Simulation summary

| Compound | Space group | System | Method | Remark | Result | measured |
|---|---|---|---|---|---|---|
| PdZrSc2 | No. 123 | (110) face, t_film = 4.6 Å | PBEsol+DMFT | - | largest persistent d-electron local moment in the paramagnet 0.000 μ_B; largest equal-time local magnetic moment of any d shell 0.739 μ_B; effective mass enhancement 1.002 | - |
| Ba4AuPSeS | Pm | - | SCAN+rVV10 | - | calculated band gap 0.4 eV | - |
| Cd5S4Se | I-4 | (100) surface, 9.3 Å film | DFT (PBEsol) | - | E_surf 0.8 J/m2 | - |
| Sn3CuBa | No. 107 | (100) face, t_film = 9.8 Å | vdW-DF2 | doubtful | electronic density of states near the Fermi level (within about 0.2 eV) 0.305 states/eV per atom | - |
| Al3PtTa2 | No. 194 | - | DFT-LDA | - | electronic density of states near the Fermi level (within about 0.4 eV) 0.389 states/eV per atom | - |
| SnAg2Mg | No. 123 | substitutional Al impurity at the Sn site (AlSn), sublattice concentration 1/8 | vdW-DF | - | electronic density of states near the Fermi level (within about 0.4 eV) 0.301 states/eV per atom | - |
| Al4Ru2TaTi | No. 99 | - | DFT (PBEsol) | - | electronic density of states near the Fermi level (within about 0.4 eV) 0.636 states/eV per atom | - |
| Sn2AuNiLa | No. 67 | substitutional As impurity at the Sn site (AsSn) (5-fold site), sublattice concentration 1/12 | r2SCAN meta-GGA | - | electronic density of states near the Fermi level (within about 0.4 eV) 0.397 states/eV per atom | - |
| Zn4Mg4Ba3 | No. 121 | - | DFT (PBEsol) | - | electronic density of states near the Fermi level (within about 0.4 eV) 0.822 states/eV per atom | - |
| Sn3In5Au4 | No. 42 | - | PBEsol+D3(BJ) | - | electronic density of states near the Fermi level (within about 0.4 eV) 0.359 states/eV per atom | - |
| In3Ag2Au3 | No. 12 | neutral antisite Au on the In sublattice (AuIn) (next to 3 Ag, 5 Au and 2 In), periodic cell with 24 atoms | r2SCAN meta-GGA | - | average nearest-neighbor outward relaxation at the defect site -0.043 Å; maximum atomic displacement in the host lattice 0.161 Å | - |
| HfMoO4 | I41/amd | neutral Mo-on-Hf antisite, 24-atom cell | r2SCAN meta-GGA | - | average nearest-neighbor outward relaxation at the defect site -0.027 Å; maximum atomic displacement in the host lattice 0.028 Å | - |
| Ta3Ge2 | No. 127 | (100) face, t_film = 13.6 Å | r2SCAN+SOC | - | WF 4.4 eV | - |
| Rb2KMnF6 | I4/m | neutral Rb vacancy, 30-atom cell | DFT-LDA | - | total spin moment per cell 11 μ_B; highest spin moment of any atom 3.805 μ_B | - |
| ZrCu2S3 | No. 12 | (100) face, t_film = 9.1 Å | DFT (PBEsol) | - | calculated smallest valence-to-conduction band gap at the same k-point 0.842 eV | - |
| AgScSrSSe2 | No. 63 | (110) face, t_film = 3.8 Å | HISS | - | calculated band gap 2.3 eV | - |
| YGe2TaO8 | I-4m2 | neutral Ge vacancy (site 2 of 2), 36-atom cell | DFT (PBEsol) | - | total spin moment per cell 4.001 μ_B; highest spin moment of any atom 0.588 μ_B | - |
| Ni3Cr | No. 123 | substitutional Pt impurity at the Ni site (PtNi) (next to 12 Ni), sublattice concentration 1/27 | DFT-LDA | - | electronic density of states near the Fermi level (within about 0.4 eV) 1.441 states/eV per atom | - |
| Mo3TiS6Se2 | No. 6 | - | GFN1-xTB (tight binding) | doubtful: it relaxed to a cell whose proportions differ from the given one's by over 8% | electronic density of states near the Fermi level (within about 0.4 eV) 0.452 states/eV per atom | - |
| ScLaSe2 | No. 166 | (11-20) face, t_film = 4.0 Å | r2SCAN+D3(BJ)+SOC | - | WF 2.7 eV | - |
| Sc4CSe3 | No. 65 | neutral Se self-interstitial (Se_{i}), periodic cell with 32 atoms | HSE06 hybrid DFT | - | electronic density of states near the Fermi level (within about 0.4 eV) 0.269 states/eV per atom | - |
| Al2Cu2Pt | No. 156 | (11-20) face, t_film = 4.1 Å | r2SCAN+SOC | - | calculated band gap 0.0 eV | - |
| MnAl | Pm-3m | - | HSE06 hybrid DFT | - | electronic density of states near the Fermi level (within about 0.4 eV) 0.331 states/eV per atom; spin polarisation in the vicinity of the Fermi level -55.68 %; highest spin moment of any atom 3.915 μ_B | MnAl (τ, P4/mmm): ordered moment = 1.94 μB (for Mn) |
| FrAsSe3 | No. 4 | (100) face, t_film = 19.8 Å | DFT (PBEsol) | - | calculated smallest valence-to-conduction band gap at the same k-point 0.902 eV | - |